r2SCAN with independent particles and HSE06's gap, where absorption reaches 1 per μm run on Li2B2S5 (space group Cmcm) (remark: by direct transitions alone, 0.19 eV above the indirect gap) finished: photon energy at which absorption reaches 1 per μm = 3.61 eV